Task: estimate the rev-vdW-DF2//r²SCAN+rVV10 result for the reaction Zr(OCH3)3* + F* + CH3OH(g) → Zr(OCH3)4* + HF(g) at a top Zr atom (originally bonded to 6 F) on β-ZrF4(-111) (1.80 nm² cell) (remark: not checked against measurements; a state may be metastable).
Answer: reaction energy of the ligand uptake step 0.44 eV

Task: estimate the DFT-r2SCAN result for the 12 O atoms (those within 4 Å of the defect) at interstitial H (charge -1; as H on metal; nearest metals Ga at 1.6 Å, In at 1.9 Å, Zn at 2.7 Å, Zn at 3.0 Å and Ga at 3.2 Å) in amorphous phase of In-Ga-Zn-O with 2:1:3 cation stoichiometry (remark: not checked against measurements; a learned potential made the glass; usually not the lowest form at this charge; without the cell's charged background, about 0.2 eV higher per unit of positive charge).
Answer: initial-state contribution to the mean oxygen 1s binding-energy shift from the same atoms in the absence of the defect -0.21 eV

Task: estimate the PBEsol + Landauer transport result for Mn at the Σ9 (221)[1-10] symmetric tilt grain boundary in bcc Mo (substituting for Mo, 3.36 solute atoms per nm²) (remark: the same calculation in r2SCAN missed its lab check on pure metals' clean boundaries; the functionals differ widely on the added resistance; what a magnetic solute adds depends strongly on the functional; the functionals differ on the solute's moment; may not be converged; its magnetic state is unsure).
Answer: solute-induced increase in specific grain boundary resistance -0.088 fΩ m², resistance-area product 0.758 fΩ m², 1 − T̄ (T̄ = mean electron transmission probability) 48.4 % and G/A (Landauer) 0.6386 ×10¹⁵ S/m²

Task: estimate the r²SCAN+rVV10 on rev-vdW-DF2 geometries result for an ordered monolayer of the thiol C6HF5S (R-SH → RS* + ½ H2, R = pentafluorophenyl) on clean Ru(0001) single-crystal surface (surface density 3.17 molecules per nm², 2 in each cell) (remark: this kind of calculation missed its lab check; such changes were mostly too negative; a ring has leant over, and binds through its carbons).
Answer: work function change upon coating 0.16 eV